Ru(Me-amd)2(CO)2 adsorbed on Ru(10-15) precovered with 5.9 CO per nm², 1.69 nm² cell, Me-amd: N,N'-dimethylacetamidinate; rev-vdW-DF2; longest carbon-carbon bond length in the adsorbate: 1.51 angstrom; largest Ru-C bond length inside the adsorbate: 1.96 angstrom; largest C-O bond length inside the adsorbate: 1.23 angstrom
adsorbed BHOC(CH3)(CHC(CH3)(O)) on Ir(111); rev-vdW-DF2 (remark: some starts fell apart, so it may be short-lived); longest carbon-carbon bond length in the adsorbate: 1.55 angstrom
Mo(CH2CHCH2)Cp(CO)2 adsorbed on Mo(110) precovered with 1.7 CH2CHCH2 per nm², 1.75 nm² of surface per periodic cell; rev-vdW-DF2 (remark: an adsorbed state may be short-lived); longest carbon-carbon bond length in the adsorbate: 1.50 angstrom; adsorbate Mo–H bond length: 2.08 angstrom; largest C-O bond length inside the adsorbate: 1.33 angstrom
Ru(CH3NC(CH3)NCH2)(Me-amd) adsorbed on Ru/Si-terminated CsCl-type RuSi(110), Me-amd: N,N'-dimethylacetamidinate; rev-vdW-DF2; longest carbon-carbon bond length in the adsorbate: 1.51 angstrom
Ti(N(CH3)2)2Cp adsorbed on Al-terminated Al3Ti(110); rev-vdW-DF2; longest carbon-carbon bond length in the adsorbate: 1.42 angstrom
CH3CH(CH3)OH adsorbed on Cu(111); rev-vdW-DF2; longest carbon-carbon bond length in the adsorbate: 1.52 angstrom; adsorbate C–O bond length: 1.46 angstrom
CH3C(CH2)CH3 on the N/Ti-terminated (100) surface of TiN; rev-vdW-DF2; longest carbon-carbon bond length in the adsorbate: 1.50 angstrom